Calculated properties

SOGGA predicts that GaInCuAgSe₄ (space group I4̄, #82) (biaxially strained by +3% in the (100) plane) has a ΔE vs. the undeformed cell of 7.296 meV atom⁻¹ and an average of the two in-plane principal stresses (tension taken as positive) of 1.630 GPa.
r2SCAN predicts that HfGa₂MgO₆ (space group R3, #146) (-1.5% axial strain in the [0001] direction) has a ΔE vs. the undeformed cell of 1.836 meV atom⁻¹ and a tension-positive uniaxial stress of -3.567 GPa.
PET-MAD-S 1.6 (machine-learned potential) gives HfTi3Se8 (space group C2/m) (+1.5% biaxial strain in the (001) plane, other dimensions held) a ΔE vs. the undeformed cell of 3.419 meV atom⁻¹ and an average of the two in-plane principal stresses (tension taken as positive) of 1.617 GPa.
r2SCAN predicts that Sn₈AuCu (space group C222, #21) (biaxially strained by +0.8% in the (010) plane) has a ΔE vs. the undeformed cell of 1.035 meV atom⁻¹ and an average of the two in-plane principal stresses (tension taken as positive) of 0.332 GPa.
HSE06 predicts that Fe₂Sb₃ (space group R3̄c, #167) (biaxially strained by -1.5% in the (0001) plane) (remark: doubtful) has a ΔE vs. the undeformed cell of 3.922 meV atom⁻¹ and an average of the two in-plane principal stresses (tension taken as positive) of -1.739 GPa.
EAM (force field) gives Ni₂PtCo₃ (space group P2/m, #10) (+1.5% axial strain in the [010] direction) a ΔE vs. the undeformed cell of 1.206 meV atom⁻¹ and a tension-positive uniaxial stress of 2.204 GPa.
PBEsol gives CoTa₂ (space group I4/mcm, #140) (+1.6% axial strain in the [001] direction) a ΔE vs. the undeformed cell of 3.727 meV atom⁻¹ and a tension-positive uniaxial stress of 4.916 GPa.
MACE-MPA-0 (machine-learned potential) gives NbCo4Al3 (space group I4/mmm) (+2% biaxial strain in the (001) plane) a ΔE vs. the undeformed cell of 5.369 meV atom⁻¹ and an average of the two in-plane principal stresses (tension taken as positive) of 3.706 GPa.
SCAN+rVV10 gives rhombohedral antimony telluride (sheared by +1.12% between the [11̄00] and [0001] axes) a ΔE vs. the undeformed cell of 0.325 meV atom⁻¹ and a shearing stress of 0.269 GPa.
MACE-MPA-0 (machine-learned potential) predicts that Ag₂FeSc₆ (space group Amm2, #38) (biaxially strained by +1.6% in the (010) plane) (remark: doubtful) has a ΔE vs. the undeformed cell of 1.500 meV atom⁻¹ and an average of the two in-plane principal stresses (tension taken as positive) of 0.683 GPa.
optPBE-vdW gives Pt₄Hf₂Mg₂SbAs₃ (space group C2, #5) (biaxially strained by -0.8% in the (001) plane) a ΔE vs. the undeformed cell of 1.285 meV atom⁻¹ and an average of the two in-plane principal stresses (tension taken as positive) of -1.272 GPa.
SevenNet-0+D3(BJ) (machine-learned potential) gives beta-gallium selenide ([0001] axis strained by +1%, remaining dimensions unchanged) a ΔE vs. the undeformed cell of 0.317 meV atom⁻¹ and a tension-positive uniaxial stress of 0.395 GPa.
PET-OMAD-S (machine-learned potential) gives stannite Cu2HgSnSe4 (space group I-42m) (+2.4% biaxial strain in the (001) plane) a ΔE vs. the undeformed cell of 4.318 meV atom⁻¹ and an average of the two in-plane principal stresses (tension taken as positive) of 1.213 GPa.
PET-MAD-S 1.6 (machine-learned potential) predicts that VP4 (space group C2/c) (+0.5% biaxial strain in the (100) plane) has a ΔE vs. the undeformed cell of 0.500 meV atom⁻¹ and an average of the two in-plane principal stresses (tension taken as positive) of 1.037 GPa.
PET-OMAD-S (machine-learned potential) gives KNbS3 (space group Amm2) (-1.2% uniaxial strain along [001]) a ΔE vs. the undeformed cell of 0.412 meV atom⁻¹ and a tension-positive uniaxial stress of -0.476 GPa.
PET-OMat-S (machine-learned potential) gives PdV₂Si₂ (space group P4/mbm, #127) (biaxially strained by -2.25% in the (001) plane) a ΔE vs. the undeformed cell of 9.937 meV atom⁻¹ and an average of the two in-plane principal stresses (tension taken as positive) of -5.314 GPa.
MACE-MPA-0 (machine-learned potential) predicts that β-Cu₂BaS₂ (sheared by +5.4% between the [001] and [100] axes) has a ΔE vs. the undeformed cell of 3.533 meV atom⁻¹ and a shearing stress of 1.056 GPa.
r2SCAN+D3(BJ) gives GaIn₃TeSe₃ (space group R3m, #160) (-0.8% axial strain in the [112̄0] direction) a ΔE vs. the undeformed cell of 0.390 meV atom⁻¹ and a tension-positive uniaxial stress of -0.501 GPa.
PBEsol predicts that CuBi2S3F (space group P21/m) (+1% uniaxial strain along [010]) (remark: doubtful: a reported test of magnetic order or of stability may not show what is said of it) has a ΔE vs. the undeformed cell of -0.636 meV atom⁻¹.
BEEF-vdW gives AlNi₄U (space group F4̄3m, #216) (biaxially strained by +3% in the (001) plane) a ΔE vs. the undeformed cell of 13.66 meV atom⁻¹ and an average of the two in-plane principal stresses (tension taken as positive) of 5.115 GPa.
PET-OMat-S+D3(BJ) (machine-learned potential) gives silica (SiO₂) (space group P6₂22, #180) (+1.6% axial strain in the [0001] direction) a ΔE vs. the undeformed cell of 1.173 meV atom⁻¹ and a tension-positive uniaxial stress of 1.682 GPa.
r2SCAN predicts that tetramanganese nitride (Mn₄N) (space group Pm3̄m, #221) (+1.6% axial strain in the [111] direction) (remark: doubtful) has a ΔE vs. the undeformed cell of 1.591 meV atom⁻¹ and a tension-positive uniaxial stress of 2.633 GPa.
PBEsol gives D019 GaFe₃ (+1% axial strain in the [0001] direction) a ΔE vs. the undeformed cell of 0.784 meV atom⁻¹ and a tension-positive uniaxial stress of 2.779 GPa.
vdW-DF-cx predicts that mercurous iodide (HgI) (space group I4/mmm, #139) (biaxially strained by -2% in the (001) plane) (remark: doubtful: it relaxed to a cell whose proportions differ from the given one's by over 8%) has a ΔE vs. the undeformed cell of 3.789 meV atom⁻¹ and an average of the two in-plane principal stresses (tension taken as positive) of -0.996 GPa.